Within r2SCAN, Hf<sub>3</sub>Rh<sub>4</sub>Sc in Pmmm, No. 47 is found to have an ε<sub>2</sub> at 3 eV excluding the intraband (Drude) term of 8.4 and an ε<sub>2</sub> at 5 eV excluding the intraband (Drude) term of 13. SnBi2Se in P21/m was studied in r2SCAN+rVV10, where its theoretical E<sub>gap</sub> equals 0.00 eV. Within r2SCAN+rVV10, NaCrGeS3 in P21/m is found to have a distance between the nearest germanium and sulfur atoms of 2.36 Å, a distance between the nearest chromium and sulfur atoms of 2.41 Å and a distance between the nearest sodium and sulfur atoms of 2.77 Å. Cl<sub>4</sub>H<sub>2</sub>LaPu in P-6m2, No. 187 was studied in r2SCAN+rVV10, where its n(La 5d) per atom summed over filled states equals 1.7, its n(La 4f) per atom summed over filled states equals 0.2, its occupied La 4f band center relative to the valence band maximum equals -3.03 eV, its n(Pu 6d) per atom summed over filled states equals 1.9, its n(Pu 5f) per atom summed over filled states equals 5.2 and its occupied Pu 5f band center relative to the valence band maximum equals -0.67 eV.